DFT results

r2SCAN+rVV10 predicts that triclinic C16H8Fe3N2O9S2 in P-1 has a per-atom electron population of the occupied C(2p) states of 2.4, a C 2p-band center vs. VBM (occupied states) of -5.80 eV, a per-atom electron population of the occupied O(2p) states of 4.4, an O 2p-band center vs. VBM (occupied states) of -6.52 eV, a per-atom electron population of the occupied S(3p) states of 4.5 and a S 3p-band center vs. VBM (occupied states) of -2.89 eV. r2SCAN+rVV10 gives BiRh2Te3 in P-3m1 a per-atom electron population of the occupied Bi(6s) states of 1.9, an occupied Bi 6s band center relative to the Fermi level of -11.07 eV, a per-atom electron population of the occupied Bi(6p) states of 2.8, an occupied Bi 6p band center relative to the Fermi level of -3.18 eV, a per-atom electron population of the occupied Rh(4d) states of 8.4 and an occupied Rh 4d band center relative to the Fermi level of -2.58 eV. DFT (r2SCAN) predicts that CaPd4As3 in P4/mmm has a per-atom electron population of the occupied Pd(4d) states of 9.3, an occupied Pd 4d band center relative to the Fermi level of -3.33 eV, a per-atom electron population of the occupied As(4s) states of 1.6, an occupied As 4s band center relative to the Fermi level of -11.90 eV, a per-atom electron population of the occupied As(4p) states of 3.7 and an occupied As 4p band center relative to the Fermi level of -4.36 eV. DFT (r2SCAN) predicts that tetragonal FIrLaP in P4/nmm has a per-atom electron population of the occupied La(5d) states of 1.6, an occupied La 5d band center relative to the Fermi level of -3.74 eV, a per-atom electron population of the occupied La(4f) states of 0.2, an occupied La 4f band center relative to the Fermi level of -2.70 eV, a per-atom electron population of the occupied Ir(5d) states of 7.7 and an occupied Ir 5d band center relative to the Fermi level of -4.13 eV.